Computed values

## erbium zinc sulfide Er$_{2}$ZnS$_{4}$ [#62], Si$_{\mathrm{S}}$
r2SCAN, against HSE06's band edges results
remark: 4f levels left out
donor ionisation energy (E$_{C}$ − E$_{D}$): 1.65 eV
acceptor ionization energy: 2.23 eV

## ZnIn4P4S [R3m], interstitial I
r2SCAN, against HSE06's band edges results
donor ionisation energy (E$_{C}$ − E$_{D}$): 0.61 eV
acceptor ionization energy: 0.73 eV
energy separation between the deepest defect level and the nearest band edge: 0.61 eV

## strontium titanium oxide Sr$_{4}$Ti$_{3}$O$_{10}$ [#139], Y$_{\mathrm{Ti}}$
r2SCAN, against HSE06's band edges results
donor ionisation energy (E$_{C}$ − E$_{D}$): 2.63 eV
acceptor ionization energy: 0.73 eV
energy separation between the deepest defect level and the nearest band edge: 0.73 eV

## Si2ON2 [Cmc21], interstitial Mg
r2SCAN, against HSE06's band edges results
donor ionisation energy (E$_{C}$ − E$_{D}$): 1.75 eV
acceptor ionization energy: 4.86 eV
energy separation between the deepest defect level and the nearest band edge: 1.78 eV

## wurtzite AlN [P63mc], Ni on Al's site
r2SCAN, against HSE06's band edges results
donor ionisation energy (E$_{C}$ − E$_{D}$): 4.82 eV
acceptor ionization energy: 2.68 eV
energy separation between the deepest defect level and the nearest band edge: 2.68 eV

## vysotskite (PdS) [P42/m], interstitial Li
a hydrogen-like model (on r2SCAN's band mass) results
remark: a hydrogen-like estimate
donor ionisation energy (E$_{C}$ − E$_{D}$): 0.02 eV
energy separation between the deepest defect level and the nearest band edge: 0.02 eV

## Cd$_{2}$Se$_{3}$TeZn$_{2}$ [#5], Na$_{\mathrm{Zn}}$
r2SCAN+rVV10, against HSE06's band edges results
donor ionisation energy (E$_{C}$ − E$_{D}$): 1.59 eV
acceptor ionization energy: 0.18 eV
energy separation between the deepest defect level and the nearest band edge: 0.18 eV

## Ag3InGa2Se6 [I-4], interstitial Na
a hydrogen-like model (on r2SCAN+rVV10's band mass) results
remark: a hydrogen-like estimate
donor ionisation energy (E$_{C}$ − E$_{D}$): 0.01 eV
energy separation between the deepest defect level and the nearest band edge: 0.01 eV